1. Ti4IrRh (P4/mmm, tetragonal), neutral V_Ti defect (next to 1 Ir, 4 Rh and 9 Ti), 24-atom cell: hybrid DFT (HSE06) density of states N(E) averaged over approximately E_F ± 0.4 eV 0.522 states/eV per atom
2. Nb3V (Fm-3m), neutral Nb vacancy (next to 8 Nb), 32-atom cell: DFT (PBEsol) density of states N(E) averaged over approximately E_F ± 0.4 eV 1.301 states/eV per atom
3. NiCu3 (C2/m, monoclinic), neutral V_Cu defect (site 1 of 3), 32-atom cell: DFT (LDA) (remark: doubtful: the average over energy may be far from the value at the Fermi level itself, and can even change the other way) density of states N(E) averaged over approximately E_F ± 0.4 eV 0.605 states/eV per atom
4. ZrWMo2S8 (P3m1), neutral Mo vacancy (site 1 of 2), 36-atom cell: r²SCAN+rVV10 (remark: doubtful: the cells may differ in a second way, such as a distortion that only some of them made, so their differences needn't come from the stated change) density of states N(E) averaged over approximately E_F ± 0.4 eV 0.169 states/eV per atom
5. HfZr4TiN6 (P3m1, trigonal), neutral V_Zr defect (site 2 of 4), 36-atom cell: MS0 density of states N(E) averaged over approximately E_F ± 0.4 eV 0.306 states/eV per atom
6. BaPtAl2 (R3m), neutral Al vacancy (site 2 of 2), 32-atom cell: v2-sregTM density of states N(E) averaged over approximately E_F ± 0.4 eV 0.651 states/eV per atom
7. Mg6IrZn (I4/mmm, tetragonal), Pt_Ir defect, 11.1% Pt: DFT (LDA) density of states N(E) averaged over approximately E_F ± 0.4 eV 0.311 states/eV per atom
8. Ti5Ni3 (Im-3m, cubic): WC (remark: doubtful: the average over energy may be far from the value at the Fermi level itself, and can even change the other way) density of states N(E) averaged over approximately E_F ± 0.4 eV 1.502 states/eV per atom
9. Sc3PdCu8 (P3m1, trigonal), neutral V_Sc defect (next to 12 Cu, 1 Pd and 3 Sc), 36-atom cell: r²SCAN+SOC density of states N(E) averaged over approximately E_F ± 0.4 eV 0.574 states/eV per atom
10. TaPt2 (I4/mmm, tetragonal): optB88-vdW density of states N(E) averaged over approximately E_F ± 0.4 eV 0.397 states/eV per atom
11. Ba2CaAu (P4/mmm): DFT (PBEsol) density of states N(E) averaged over approximately E_F ± 0.4 eV 1.018 states/eV per atom
12. LaYRu4 (F-43m, cubic): hybrid DFT (HSE06) density of states N(E) averaged over approximately E_F ± 0.4 eV 0.670 states/eV per atom
13. BaYZn2Ge2 (P6_3/mmc, hexagonal): DFT (PBEsol) density of states N(E) averaged over approximately E_F ± 0.4 eV 0.528 states/eV per atom
14. Co3Ni5 (Pmm2, orthorhombic), neutral V_Ni defect (site 3 of 5), 32-atom cell: DFT (PBEsol) density of states N(E) averaged over approximately E_F ± 0.4 eV 1.215 states/eV per atom, spin polarization near E_F -64.51 %, net spin magnetisation per cell 32.09 μB, largest on-site spin moment 1.766 μB
15. In4Sn5 (I4/mmm, tetragonal): DFT (r2SCAN) (remark: doubtful) density of states N(E) averaged over approximately E_F ± 0.4 eV 0.444 states/eV per atom
16. ZrTi3V8 (P3m1, trigonal), Hf_V defect (site 1 of 4), 1 in 24: DFT (PBEsol) density of states N(E) averaged over approximately E_F ± 0.4 eV 1.663 states/eV per atom
17. Y8PtP3Te4 (R-3m, rhombohedral): SCAN+rVV10 density of states N(E) averaged over approximately E_F ± 0.4 eV 0.503 states/eV per atom
18. Hf2TiNi4Ge4 (Immm, orthorhombic): optB88-vdW density of states N(E) averaged over approximately E_F ± 0.4 eV 0.458 states/eV per atom
19. In4Sb3Se (I-42m, tetragonal), neutral In_Sb defect (site 1 of 2), 32-atom cell: DFT (LDA) density of states N(E) averaged over approximately E_F ± 0.4 eV 0.204 states/eV per atom
20. tetragonal CuRh2O4, S_O defect, 1 in 16: DFT (LDA) density of states N(E) averaged over approximately E_F ± 0.4 eV 0.866 states/eV per atom, net spin magnetisation per cell 0.002 μB, largest on-site spin moment 0.001 μB
21. cubic BaFeO3 (Pm-3m, cubic): DFT (LDA) density of states N(E) averaged over approximately E_F ± 0.4 eV 0.302 states/eV per atom, spin polarization near E_F -26.78 %, largest on-site spin moment 2.745 μB
22. Ca4IrCu (C2/c): r²SCAN+SOC density of states N(E) averaged over approximately E_F ± 0.4 eV 0.522 states/eV per atom
23. YCu3Al2 (Cmcm, orthorhombic), Lu_Y defect, 1 in 4: DFT (PBEsol) density of states N(E) averaged over approximately E_F ± 0.4 eV 0.432 states/eV per atom
24. LaYPd5Ga2 (P4/mmm, tetragonal), Pb_Ga defect, 1 in 8: HSE12 density of states N(E) averaged over approximately E_F ± 0.4 eV 0.353 states/eV per atom